Computed values

## tetragonal Al3 Co4 Zn1 (P4/mmm)
hybrid DFT (HSE06) results
formation enthalpy: -0.29 eV per atom

## orthorhombic Al6 Co8 In1 Si1 (Fmmm), ferromagnetically ordered
DFT (PBEsol) results
formation enthalpy: -0.49 eV per atom

## triclinic Hf4 Nb1 Se6 Te6 W1 (P1)
PET-OMat-S (machine-learned potential) results
remark: doubtful: it includes the strain energy of another functional's geometry
formation enthalpy: -0.81 eV per atom

## trigonal Ag1 Au1 Cu1 Sn2 (P3m1)
DFT (PBEsol) results
formation enthalpy: 0.05 eV per atom

## beta-Ti3Au (Pm-3n)
vdW-DF2 results
formation enthalpy: -0.28 eV per atom

## monoclinic Ca1 Pd1 Si1 (P21/c)
AM05 results
remark: doubtful: it includes the strain energy of another functional's geometry
formation enthalpy: -0.82 eV per atom

## Cu6TiWSe8 (F-43m)
DFT (r2SCAN) results
formation enthalpy: -0.50 eV per atom

## Cs2MnCl4 (I4/mmm)
MACE-MPA-0 (machine-learned potential) results
remark: not the ground state
formation enthalpy: -1.76 eV per atom
experiment: Cs2MnCl4 (phase not stated): formation enthalpy = -333.8 kcal/mol (298 K, solution calorimetry)

## tetragonal Au4 Cu3 Hg1 (I4/mmm)
DFT (PBEsol) results
formation enthalpy: -0.01 eV per atom

## rhombohedral Cd2 S2 Te3 Zn3 (R3m)
PET-OMat-S+D3(BJ) (machine-learned potential) results
formation enthalpy: -0.47 eV per atom

## Sr2Ni3Ag4 (Fmmm)
DFT (PBEsol) results
formation enthalpy: -0.06 eV per atom

## monoclinic Pt5 Ta1 (C2/m)
r²SCAN+rVV10 results
formation enthalpy: -0.57 eV per atom

## Fe2Co3Ni4 (C2/m)
SevenNet-0 (machine-learned potential) results
formation enthalpy: -0.02 eV per atom

## HfSnS2Se2 (Cm)
r²SCAN+rVV10 results
formation enthalpy: -1.06 eV per atom

## D03 Fe3Ge
MACE-MPA-0 (machine-learned potential) results
formation enthalpy: -0.10 eV per atom

## orthorhombic Ag2 Ge1 O4 Pb1 (I222)
DFT (PBEsol) results
formation enthalpy: -0.95 eV per atom

## trigonal Ba1 Cr1 O6 P1 (P312)
hybrid DFT (HSE06) results
remark: doubtful: it includes the strain energy of another functional's geometry
formation enthalpy: -2.19 eV per atom

## monoclinic Cd2 O8 Si1 Sn2 (C2/m)
PBEsol+D3(BJ) results
formation enthalpy: -1.61 eV per atom

## WVPd4 (P4/mmm)
PET-OMat-S (machine-learned potential) results
formation enthalpy: -0.16 eV per atom

## cubic Ca6 Hf1 S8 (Fm-3m)
MACE-MPA-0 (machine-learned potential) results
formation enthalpy: -2.06 eV per atom

## hexagonal Pt2 Sb1 Y1 (P63/mmc)
MS0 results
formation enthalpy: -1.05 eV per atom

## orthorhombic Cd1 Cu2 Se4 Sn1 (Pmm2)
PET-OMat-S (machine-learned potential) results
formation enthalpy: -0.34 eV per atom

## Pd5Ni2Sb (I4/mmm)
DFT (r2SCAN) results
remark: doubtful
formation enthalpy: -0.17 eV per atom

## orthorhombic Hf1 Mo1 Si4 W2 (Pmmm)
rMS-RPBEl results
remark: doubtful: it includes the strain energy of another functional's geometry
formation enthalpy: 0.01 eV per atom

## cubic Ce1 In1 Ni2 (Fm-3m)
SevenNet-0 (machine-learned potential) results
formation enthalpy: -0.40 eV per atom

## monoclinic Ba1 O3 Sb1 (C2/m)
SevenNet-l3i5 (machine-learned potential) results
formation enthalpy: -2.03 eV per atom

## tetragonal Ag2 Al2 Y1 (I4/mmm)
DFT (LDA) results
formation enthalpy: -0.36 eV per atom

## monoclinic C2H12B2N2 (P21/c)
PBEsol+D3(BJ) results
remark: doubtful: it includes the strain energy of another functional's geometry
formation enthalpy: -0.34 eV per atom

## orthorhombic O4 W1 Y1 (Cmmm)
DFT (PBEsol) results
formation enthalpy: -2.66 eV per atom

## monoclinic Hf1 S1 Se3 Te2 Zr2 (Cm)
rev-vdW-DF2 results
formation enthalpy: -1.24 eV per atom

## orthorhombic Au3 Mn2 Pd1 (Cmmm)
DFT (r2SCAN) results
remark: doubtful: it includes the strain energy of another functional's geometry
formation enthalpy: -0.31 eV per atom

## orthorhombic Au1 In1 Ni1 Pd1 (Pmmm)
hybrid DFT (HSE06) results
remark: doubtful: it includes the strain energy of another functional's geometry
formation enthalpy: -0.33 eV per atom